First-principles data

Task: estimate the r2SCAN+rVV10 result for Na2BaPbSb2 [Pmc21].
Answer: energy above the ground-state hull 29 meV per atom, cohesion energy 2.87 eV atom⁻¹, volumetric mass density 5.34 g cm⁻³ and formation energy with SOC -0.671 eV atom⁻¹

Task: estimate the r2SCAN+rVV10 result for C5H5N9 [P-1].
Answer: dNN(H–N) 1.01 Å, dNN(C–H) 1.09 Å, minimum N–N interatomic distance 1.13 Å, dNN(C–N) 1.33 Å and minimum C–C interatomic distance 1.40 Å

Task: estimate the r²SCAN result for Sc6CoPt5 [Cmmm].
Answer: ρ × λ (worst axis) 19.3 ×10⁻¹⁶ Ω m²

Q: What does r²SCAN give for K3Na2TlF9 (potassium sodium thallium fluoride) [P-3m1, trigonal]?
A: The ρ × λ (worst axis) is 958 ×10⁻¹⁶ Ω m² and the spin polarisation of the current is -100 %.

Q: What does r²SCAN give for Pb2IrF8 (lead iridium fluoride) [C2/m, monoclinic]?
A: The onset of opposite-spin states below the top of the valence band is 0.30 eV and the opposite-spin conduction band edge above the CBM is 1.67 eV.

Q: What does r²SCAN give for Ca2Pd12Si7 (calcium palladium silicide) [P-3, trigonal]?
A: The interband part of Im ε(ω) at a photon energy of 3 eV is 11 and the interband part of Im ε(ω) at a photon energy of 5 eV is 6.8.

Task: estimate the r²SCAN result for the La-V-Al compound LaV2Al20 [Fd-3m, cubic].
Answer: shear modulus 67.3 GPa, elastic modulus 164 GPa, Poisson's coefficient ν 0.22, volumetric mass density 3.41 g cm⁻³, bulk modulus 98.1 GPa and A^U 0.03

Q: What does r2SCAN+rVV10 give for LaAt3 [Cmcm]?
A: The energy above the ground-state hull is 0.0 meV per atom, the volumetric mass density is 7.56 g cm⁻³ and the formation energy with SOC is -1.351 eV atom⁻¹.

Q: What does r²SCAN give for the Zr-Co-Ni compound Zr2Co2Ni [C2/c, monoclinic]?
A: The free-carrier plasma frequency is 2.04 eV, the Fermi velocity vF (rms) is 1.66 ×10⁵ m/s, the ρλ is 21.8 ×10⁻¹⁶ Ω m², the ωp,min is 1.68 eV, the Drude plasma energy (maximum over directions) is 2.26 eV and the ρλ product along the best axis is 18.6 ×10⁻¹⁶ Ω m².

Task: estimate the r²SCAN result for the La-Y-Zr compound LaY14Zr [P4/mmm, tetragonal].
Answer: volume per atom 33.0 Å3/atom

Q: What does r2SCAN+rVV10 give for FrSrAs (francium strontium arsenide) [P4/nmm, tetragonal]?
A: The hole effective mass mh* in the (001) plane is 2.1 m_0 and the c-axis hole mass mh,c is 0.49 m_0.

Task: estimate the r²SCAN result for the Mg-Pt-Ag compound Mg2PtAg [P4/mmm, tetragonal].
Answer: absorption cross section per unit volume of a small sphere in water from 400 to 700 nm 20 μm²/μm³ and absorption cross section per unit volume of a small sphere in water from 700 to 1350 nm 2.5 μm²/μm³

Task: estimate the r2SCAN+rVV10 result for Tl2Ca(CO3)2 [R-3m, rhombohedral].
Answer: energy above the ground-state hull 0.0 meV per atom, cohesion energy 5.39 eV atom⁻¹, volumetric mass density 5.93 g cm⁻³ and formation energy with SOC -1.774 eV atom⁻¹

Task: estimate the r²SCAN result for La5Pt2Sb (lanthanum platinum antimonide) [I4/mcm, tetragonal].
Answer: magnetic moment per atom 0.07 Bohr magnetons per atom

Q: What does r2SCAN+U+rVV10 give for NaCa2MnCl8 (sodium calcium manganese chloride) [P2/m, monoclinic]?
A: The principal component of the electric field gradient at the sodium site is 0.80 ×10²¹ V/m², the Na-site field-gradient asymmetry parameter is 0.57, the magnitude of e²qQ/h at the Na site is 2.00 MHz, the highest pure quadrupole resonance frequency of sodium is 1.05 MHz, the principal component of the electric field gradient at the calcium site is 2.54 ×10²¹ V/m² and the Ca-site field-gradient asymmetry parameter is 0.30.

Task: estimate the r²SCAN result for the Ba-Pd-Au compound Ba3PdAu [Amm2, orthorhombic].
Answer: ρ × λ (worst axis) 67.8 ×10⁻¹⁶ Ω m²

Q: What does r2SCAN+U give for CaMn2O4 [P-1]?
A: The 3d orbital population per Mn atom (occupied states) is 4.9, the Mn 3d-band center vs. VBM (occupied states) is -3.30 eV, the 2p orbital population per O atom (occupied states) is 5.1 and the O 2p-band center vs. VBM (occupied states) is -2.96 eV.

Task: estimate the r²SCAN result for TiRhAu [Imm2].
Answer: shear modulus 53.0 GPa, elastic modulus 145 GPa, Poisson's coefficient ν 0.37, volumetric mass density 12.3 g cm⁻³, bulk modulus 180 GPa and A^U 3.0

Task: estimate the r²SCAN result for Y8GeP3Se4 [R-3m, rhombohedral].
Answer: L* value 57, a* value 3, yellowness (b*) -4 and metric chroma C*ab 5

Task: estimate the r²SCAN result for Ac2RuO5 [I4/m].
Answer: absolute value of the spin moment μS at the Ru site (SOC included) 0.89 μ_B

Task: estimate the HSE result for SrSn2P2 (strontium tin phosphide) [P-3m1, trigonal].
Answer: computed direct band gap 0.67 eV, computed energy gap including spin-orbit interaction 0.13 eV and computed direct gap Eg,dir with spin-orbit coupling included 0.65 eV

Q: What does r²SCAN give for the Mg-Ti-Au compound MgTiAu6 [C2/m, monoclinic]?
A: The volume per atom is 17.1 Å3/atom.

Q: What does r2SCAN + spin-orbit coupling give for the V-Ru-Ga compound V3Ru4Ga [Pmmm, orthorhombic]?
A: The magnetocrystalline anisotropy energy per unit volume is 0.093 MJ/m³, the magnetocrystalline anisotropy (MCA) is 0.021 meV per magnetic atom and the total spin magnetisation (μ₀M_spin) is 0.15 T.

Task: estimate the r²SCAN result for Ba3PtO6 (barium platinum oxide) [C2/m, monoclinic] (remark: elastically unstable).
Answer: volumetric mass density 6.93 g cm⁻³